Calculations on In1 La2 Pt2 [Cmmm, #65] with r²SCAN yield a nearest-neighbour bond length d(Pt–In) of 2.85 Å and a nearest-neighbour bond length d(La–Pt) of 2.99 Å.